DFT results

We ran PBE0-D3(BJ)/SMD//B3LYP-D4 on the aqueous cleavage of the Si-Si bond of SiH(OSiH3)2-SiH3 (a cluster model of silicon's native oxide) by OH⁻ with N(CH3)4⁺ (3 extra explicit H2O, [preassociated etchant] = 1 M, associative mechanism) (remark: this method missed its lab check; the change with temperature is unreliable) and found that its lg(k/s⁻¹) per bond from Eyring theory at 80 °C and c(preassociated etchant) = 1 mol/L is 6.4. We ran PBE0-D3(BJ)/SMD//B3LYP-D4 on the aqueous cleavage of the Si-O bond of Si(OH)2-O in the ring Si(OH)2O(SiH2O)3 (a cluster model of SiO2) by H2F3⁻ (3 further explicit waters, etchant at 1 mol/L, associative path) (remark: this method missed its lab check; the change with temperature is unreliable) and found that its log₁₀(k_TST/s⁻¹) per bond (80 °C, [etchant] = 1 M) is 4.1. When the aqueous reaction in which water splits the Si-O bond of the Zr-silicate cluster SiF3-OZr(OH)3 (3 additional explicit water molecules, pure water, associative mechanism) is calculated with r²SCAN-D4/SMD//B3LYP-D4 (remark: this method missed its lab check; the change with temperature is unreliable; the metal has fewer neighbors than in many solids, so may react far more easily than its film; the metal may hold too few waters; forms with a further bridge, which can be much lower, were left out), the base-10 logarithm of the per-bond Eyring rate (s⁻¹) in neat water at 80 °C is 6.1 and the base-10 logarithm of the per-bond Eyring rate (s⁻¹) in neat water at 160 °C is 7.3. We ran ωB97M-V/C-PCM//B3LYP-D4 on the aqueous oxidation of the Si(OH)F-Si back bond at an edge site of an H-capped Si10 cluster modelling silicon (100), by H2O2 with F⁻ (microsolvated by 3 additional waters, 1 M etchant with its components preassociated, oxidation via a stepwise route) (remark: this method missed its lab check; the change with temperature is unreliable) and found that its lg(k/s⁻¹) per bond from Eyring theory at 80 °C and c(preassociated etchant) = 1 mol/L is 6.1. When the aqueous cleavage of the Si-Cl bond of Si(SiH3)3-Cl (a cluster model of silicon after a halogen's etch) by HF (no further explicit waters, etchant at 1 mol/L, direct path with no adduct) is calculated with LC-ωPBE-D3(BJ)/SMD//B3LYP-D4 (remark: this method missed its lab check; the change with temperature is unreliable), the log₁₀(k_TST/s⁻¹) per bond (80 °C, [etchant] = 1 M) is -12.7. When Si–O bond rupture on acid hydrolysis of Si(OH)3-OH with H3O⁺ in aqueous medium (associative path, 1 extra explicit water, 1 M etchant) is calculated with ωB97M-V/C-PCM//B3LYP-D4 (remark: this method missed its lab check; the change with temperature is unreliable; with so few waters the barrier may be far off), the log₁₀(k_TST/s⁻¹) per bond (80 °C, [etchant] = 1 M) is 4.5 and the log₁₀(k_TST/s⁻¹) per bond (160 °C, [etchant] = 1 M) is 4.6. We ran r²SCAN-D4/SMD//B3LYP-D4 on Ga–O bond cleavage by HF in the gallium silicate cluster model Ga(OH)2(H2O)-OSi(OH)3 in aqueous solution (3 extra explicit H2O, [etchant] = 1 M, incoming ligand coordinates to the metal first) (remark: this method missed its lab check; the change with temperature is unreliable; the metal has fewer neighbors than in many solids, so may react far more easily than its film; the metal may hold too few waters; ωB97M-V's barriers on metals are below measured ones; forms with a further bridge, which can be much lower, were left out) and found that its log₁₀(k_TST/s⁻¹) per bond (80 °C, [etchant] = 1 M) is 8.3.